Simulation summary

| Formula | Symmetry | System | Theory | Remark | Result |
|---|---|---|---|---|---|
| the reaction HCOOH* → CHOH* + O* on Ru(0001) precovered with 9.8 CO per nm² | - | 1.02 nm² cell | rev-vdW-DF2 | not checked against measurements | ΔE$_{r}$ (each adsorbed species calculated separately) 0.00 eV |
| CuAu-ordered Ga$_{0.5}$Al$_{0.5}$As | - | Au-for-Al substitution (Au$_{Al}$), atomically ordered alloy | DD-RSH-CAM | spin-orbit coupling matters here, and is left out; less sure for a partly filled d or f shell | (0/+) donor level above the valence band 0.20 eV; (0/+) donor level below the conduction band 1.83 eV; (-/0) acceptor level above the valence band 0.61 eV; (-/0) acceptor level below the conduction band 1.42 eV; (2-/-) double acceptor level above the valence band 1.03 eV; (2-/-) double acceptor level below the conduction band 1.01 eV |
| a-InGaZnO$_{4}$ (low density, 5.53 g/cc) | - | O atom (bonded to 1 In, 2 Ga and 1 Zn at 1.85 to 2.28 Å), pristine structure from quench run 3 | r2SCAN meta-GGA | such values missed their lab check; a learned potential made the glass | nuclear quadrupole coupling constant C_Q of ¹⁷O -2.18 MHz; electric field gradient asymmetry parameter 0.66 |
| hydroxylated Al$_{2}$O$_{3}$(0001) facet (alpha phase, bridge-site OH at 15.3 per nm²) | - | etch step *Al + *OH + HF(g) + NH3(g) → *Al-F + H2O(g) + NH3(g) (HF turning OH into H2O, with NH3 as the proton's relay), 1.37 nm^2 surface supercell | rev-vdW-DF2//r²SCAN+rVV10 | not checked against measurements; a better way to the gas may need less; a surface atom is also pulled from its site | desorption energy of the two gaseous products together 1.44 eV |
| amorphous SiO2 with 4.1 OH per nm² | - | reaction O-H* + O-Si(nPr)(OMe)2* → (O)2Si(nPr)(OMe)* + MeOH (later ligand exchange; following O-H* + Si(nPr)(OMe)3 → O-Si(nPr)(OMe)2* + MeOH; the grafted Si is bonded to one O of the surface), 1.45 nm² cell | RPBE//r²SCAN+rVV10 | not checked against measurements; one patch of a glass that a learned potential made | net reaction energy to the desorbed, separated products 0.11 eV; ΔE$_{rxn}$ (adsorbed products, before desorption) 0.01 eV; product desorption energy 0.10 eV |
| cluster of 5 Mn atoms on the bare monoclinic HfO$_{2}$($\bar{1}$11) surface | - | not reacted with the substrate | DFT (PBEsol) | the same calculation in r2SCAN+rVV10 missed its lab check; its magnetic state differs between methods | energy of the heaped or upright form less the flat-lying form -0.15 eV |
| clean (110) surface of molybdenum | - | Ge atom (in GeH; bonded to H, and to 4 Mo of the surface) of reacted GeH4 (split into GeH (on Mo) and 3 × H (on Mo)), adsorbate coverage of 0.89 per nm² | PBEsol ΔSCF on r²SCAN+rVV10 geometries | its lab check passed, but had no case like this; a 3p hole stands in for the 3d one; other products may be lower | Ge 3d5/2 XPS peak position on a Fermi-referenced binding-energy scale calibrated with one measured line 28.58 eV |
| amorphous TiO$_{2}$ with 4.1 OH per nm², carrying the product of O-H* + MoOF$_{4}$ → O-MoOF$_{3}$* + HF | - | reaction MoOF3* + H2 → MoHF3(OH)*, lateral cell area 1.46 nm², under 10 Pa of gas | transition-state theory on ωB97M-V//r²SCAN+rVV10 | not checked against measurements; one patch of a glass that a learned potential made; the product can fall back, so it assumes a further step that takes 1 s; the reference surface relaxed to a lower form; with estimated vibrations | log10(r$_{net}$ / s⁻¹) per site at 150 °C, competing reactions neglected -20.9; log10(r$_{net}$ / s⁻¹) per site at 250 °C, competing reactions neglected -19.1; log10(r$_{net}$ / s⁻¹) per site at 350 °C, competing reactions neglected -17.9; log10(r$_{net}$ / s⁻¹) per site at 450 °C, competing reactions neglected -17.1 |
| interstitial hydrogen near the SiO$_{2}$-on-Si$_{0.75}$Ge$_{0.25}$(001) interface, Si$_{0.75}$Ge$_{0.25}$ strained to Si | - | 1.0 Å into the Si0.75Ge0.25 from interface 2, bonded to 1 O at charge +1, bonded to 1 Si at charge -1, Fermi level at the VBM of Si0.75Ge0.25, against H2 molecules | r2SCAN meta-GGA | one site in one model; its depth differs with its charge; not checked against measurements | formation energy (q = +1) 0.92 eV; formation energy (q = -1) 1.68 eV |
| reaction Ir(MeCp)(cod)* → Ir(cod)* + (MeCp)* on Ir(211) | - | cod: 1,5-cyclooctadiene | r²SCAN+rVV10//rev-vdW-DF2 | the same calculation in rev-vdW-DF2 missed its lab check | E$_{a}$ from the adsorbed reactant 0.26 eV; transition-state energy relative to the gas-phase reactant -4.81 eV |
| HfZrO4 | Pc | Al on Zr's site next to N on O's site, an ordered alloy, in its lowest form at each charge | r2SCAN meta-GGA | the supercell may bias an open shell's anisotropy; not checked against measurements | ∂E^f/∂ε$_{biax}$, (001) plane, tensile ε > 0, q = -1, E$_{F}$ = VBM 44 meV/%; formation energy change per unit tensile strain under [100] uniaxial stress, q = -1, E$_{F}$ at the valence band maximum 7 meV/% |
| Ru$_{2}$Si | Pnma | Si-rich by 0.2 at.% | r²SCAN + transition-state theory with r²SCAN vibrations | this method missed its lab check on diffusion in compounds; a lower path may exist | activation energy for net-transport (not tracer) diffusion of Si along the b axis at 300 °C 2.11 eV; log₁₀(D$_{b}$ / cm² s⁻¹) for net Si transport at 100 °C (non-tracer) -34.5; log₁₀(D$_{b}$ / cm² s⁻¹) for net Si transport at 300 °C (non-tracer) -24.5; log₁₀(D$_{b}$ / cm² s⁻¹) for net Si transport at 400 °C (non-tracer) -21.8; Arrhenius prefactor for net Si transport diffusivity (not tracer diffusivity) along b 1e-06 cm²/s; V$_{a}$ of D_Si parallel to the b-axis (net-transport diffusivity, not tracer) 0.93 atomic volumes |
| Al cluster with 5 atoms on Rh(111) | - | not reacted with the substrate | RPBE | the same calculation in r2SCAN+rVV10 missed its lab check; a larger cell may hold a lower, longer shape | energy of the heaped or upright form less the flat-lying form 1.69 eV |
| dissociative electron ionisation of an isolated SiF(NH$_{2}$)$_{2}$ molecule into SiF(NH$_{2}$)⁺, neutral NH$_{2}$ and 2 outgoing electrons | - | - | r²SCAN-D4//ωB97X-D3(BJ) | not checked against measurements | thermochemical threshold at 0 K 11.67 eV |
| monoclinic ZrO$_{2}$($\bar{1}$11), hydroxylated (4.5 bridging OH per nm²) | - | reaction O-H* + Hf(NMe2)4 → O-Hf(NMe2)3* + HNMe2 (Hf(NMe2)4 = tetrakis(dimethylamido)hafnium) at a full inhibitor layer of trimethoxy(propyl)silane (bound by Si(nPr)(OMe)3 + H* → SiC5H13O2* + CH4O; 2.3 per nm²), lateral cell area 1.33 nm², under 10 Pa of gas | transition-state theory on HSE06-D3(BJ)//r²SCAN+rVV10 | not checked against measurements; from a constrained structure, not a true saddle; the final products' energy is unknown; with estimated vibrations | log10(r$_{net}$ / s⁻¹) per site at 150 °C, competing reactions neglected -46.0; log10(r$_{net}$ / s⁻¹) per site at 250 °C, competing reactions neglected -38.8; log10(r$_{net}$ / s⁻¹) per site at 350 °C, competing reactions neglected -33.9 |
| 4H-silicon carbide | P6$_{3}$mc | Ag-for-Si substitution (Ag$_{Si}$), at the 2b Wyckoff position with 4 C nearest neighbours, average distance 1.89 Å | G₀W₀@r²SCAN + r²SCAN relaxation energies | less sure for a partly filled d or f shell; an unsure finite-size correction; the host's gap may be too narrow; not converged with the cell's size; not checked against measurements | (3-/2-) triple acceptor level above the valence band 2.68 eV |